Computed values

[r²SCAN+rVV10] PtCuGa3 (P3m1): theoretical density = 9.93 g cm⁻³, E_hull (compound itself excluded from the hull) = 58 meV/atom, energy of cohesion = 4.22 eV per atom, DOS at the Fermi level = 0.20 per eV per atom
[the free ion's multiplets] rhombohedral Eu2HfMgO6 (R3): effective paramagnetic moment μ_eff of the isolated f-electron ion at room temperature = 3.1 Bohr magnetons